At the SOGGA11 level, WO2 (Fddd) shows a N(E) within ~0.4 eV of EF of 0.299 states/eV per atom. At the vdW-DF level, platinum at the silicon position in B27 TiSi (1 in every 16 substituted) shows a N(E) within ~0.4 eV of EF of 0.532 states/eV per atom. At the r2SCAN+SOC level, arsenic at the silicon position (next to 4 Mo, 1 Si and 4 Ti) in Ti2Mo3Si4 (P21/c) (1 in every 16 substituted) shows a N(E) within ~0.4 eV of EF of 0.668 states/eV per atom. According to r2SCAN, a neutral C interstitial in Y6GaAs2Se3 (C2/m) (36-atom cell) has a N(E) within ~0.4 eV of EF of 0.251 states/eV per atom. At the HSE12s level, sodium at the zirconium position (15-fold site) in Zr3AlC (Cmcm) (1 in every 18 substituted) shows a N(E) within ~0.4 eV of EF of 0.497 states/eV per atom. According to optB88-vdW, Nb4InSiC2 (P-6m2) has a N(E) within ~0.4 eV of EF of 0.450 states/eV per atom. According to SOGGA, indium at the zinc position (14-fold site) in Ir4Zn3Si (I4/mmm) (1 in every 12 substituted) has a N(E) within ~0.4 eV of EF of 0.286 states/eV per atom. According to vdW-DF2, 1T-VTe2 (P-3m1) has a N(E) within ~0.4 eV of EF of 0.826 states/eV per atom, a near-EF spin polarization of 68.90 % and a maximum spin magnetic moment on a single atom of 1.444 Bohr magnetons.